DFT results

Formula & Space group & Case & Functional & Result \\
\hline
AgAl3As2Se2 & C2 & - & DFT-HSE06 & net magnetic moment μ 0.00 μB/atom \\
Al$_{72}$O$_{71}$N$_{24}$S & Cm, No. 8 & - & DFT-HSE06 & calculated band gap 4.94 eV \\
Sr2GdTaO6 & P21/c & (11-3) surface & DFT-r2SCAN & surface energy 1.19 J/m² \\
Zr$_4$MoNi & F$\bar{4}$3m, No. 216 & - & DFT-r2SCAN & B$_0$ 126 GPa \\
La2Rh2In & C2/c & compare: mixture & DFT-PBEsol & PBEsol equilibrium volume 22.74 Å³/atom; formation energy calculated with the PBEsol functional -0.690 eV per atom \\
TiSn$_3$O$_8$ & Immm, No. 71 & (001) facet & r²SCAN+rVV10 & electron affinity at the semilocal level 5.28 eV; semilocal IP 7.67 eV \\
K3BS3 & P21/c & - & r²SCAN+rVV10 & formation energy per atom -1.24 eV per atom \\
Mg2TaIr3 & Cmmm & - & DFT-r2SCAN & crystal density 14.65 g/cc; energy relative to the most stable decomposition products -12 meV per atom; atomisation energy per atom 6.11 eV per atom; DOS at the Fermi level 0.17 per eV per atom \\
Sb5Se & Imm2 & - & r²SCAN+rVV10 & elongation of the Wulff shape 1.02; Wulff shape flatness 1.024; area fraction of the dominant facet family in the Wulff shape 19 %; average surface energy of the equilibrium crystal shape 0.37 J/m²; formation energy of a 5-nanometer particle 0.099 eV per atom; Wulff shape sphericity Ψ 0.96 \\
moissanite-6H (carborundum) & - & Ni$_{\mathrm{Si}}$ center & r²SCAN, against HSE06's band edges & donor ionization energy 2.06 eV; acceptor ionization energy ΔE$_A$ from the valence band edge 1.32 eV; depth ΔE of the deepest defect level from the closer of E$_c$ and E$_v$ 1.32 eV \\
Li$_2$HgHfF$_8$ & I$\bar{4}$, No. 82 & - & DFT-HSE06 & calculated minimum direct band gap 6.30 eV \\
Ni2Co3O8 & C2/m & (100) surface & DFT-r2SCAN & surface energy 0.94 J/m² \\